r2SCAN+rVV10 run on zinc-blende indium(III) phosphide [F-43m], In-site Rh (RhIn) (remark: this charge state isn't settled) finished: Rh–P nearest-neighbour bond length for charge 0 = 2.29 angstrom, Rh off-site displacement, q = 0 = 0.18 angstrom, Rh–P nearest-neighbour bond length for charge -1 = 2.28 angstrom, Rh off-site displacement, q = -1 = 0.10 angstrom